Computed values

C3H3O2N4I (space group P-1, triclinic) by r2SCAN+rVV10 shifted to the HSE06 gap → direct optical absorption onset E_onset at 1 μm⁻¹ 3.06 eV, computed E_onset − E_g 0.06 eV, direct optical absorption onset E_onset at 10 μm⁻¹ 3.68 eV, direct absorption coefficient at 589 nm 0.00 per μm, maximum theoretical PV efficiency for a 0.5-micrometer-thick absorber (direct absorption only) 3.8 %
HgGa4As4S (space group R3m) by r2SCAN shifted to the HSE06 gap → refractive index extrapolated to infinite wavelength 3.21, high-frequency relative permittivity 10.3, 589 nm refractive index 3.63, birefringence Δn at long wavelengths 0.050, birefringence Δn at 589 nm 0.167, direct optical absorption onset E_onset at 1 μm⁻¹ 1.18 eV
Ta4V2C3S3 (space group C2/c) by DFT-r2SCAN → magnitude of the V spin magnetic moment with spin-orbit coupling 1.20 μB
Hf2AuZn6 (space group P-3m1, trigonal) by DFT-r2SCAN → modulus of rigidity 29.1 GPa, Young's modulus 80.6 GPa, ν 0.39, ρ 10.9 g/cm3, bulk modulus (K) 116 GPa, universal anisotropy index A^U 1.9
RuPd7 (space group Fm-3m) by DFT-r2SCAN → L* value 88, redness (a*) 1, colour coordinate b* 3, C*_ab 3
LiCuF6 (space group C2/c) by r2SCAN shifted to the HSE06 gap → refractive index extrapolated to infinite wavelength 2.18, high-frequency relative permittivity 4.76, 589 nm refractive index 2.59, birefringence Δn at long wavelengths 0.089, birefringence Δn at 589 nm 0.133, direct optical absorption onset E_onset at 1 μm⁻¹ 2.50 eV
BaAu2SnSi (space group P4/nmm, tetragonal) by DFT-r2SCAN → computed VBM–CBM gap 0.00 eV
La2SbSe5 (space group Pbam, orthorhombic) by r2SCAN+rVV10 → electronic density of states at the Fermi level N(E_F) 0.27 per eV per atom
KGe2Te4 (space group Cm, monoclinic) by r2SCAN+rVV10 → main component V_zz of the EFG tensor at K -1.76 ×10²¹ V/m², potassium electric field gradient (EFG) asymmetry parameter 0.69, absolute value of eQV_zz/h at the potassium nucleus 2.56 MHz, highest zero-field quadrupole resonance frequency of the K nuclei 1.38 MHz
Sr2Mg3Zn2 (space group C2/m, monoclinic) by DFT-r2SCAN → modulus of rigidity 15.5 GPa, Young's modulus 39.9 GPa, ν 0.29, ρ 3.31 g/cm3, bulk modulus (K) 30.4 GPa, universal anisotropy index A^U 1.4
yttrium oxytungstate (space group P212121, orthorhombic) by r2SCAN shifted to the HSE06 gap → direct optical absorption onset E_onset at 1 μm⁻¹ 4.93 eV, computed E_onset − E_g 0.11 eV, direct optical absorption onset E_onset at 10 μm⁻¹ 5.20 eV, direct absorption coefficient at 589 nm 0.00 per μm, maximum theoretical PV efficiency for a 0.5-micrometer-thick absorber (direct absorption only) 0.0 %
DyBi2O4Br (space group P4/mmm) by DFT-HSE06 (remark: 4f levels left out) → computed VBM–CBM gap 2.30 eV